{"compound": "Ba2 In4 Ni1 Pd1", "space_group": "Amm2, orthorhombic", "method": "DFT (r2SCAN)", "states at the Fermi level [per eV per atom]": 0.48}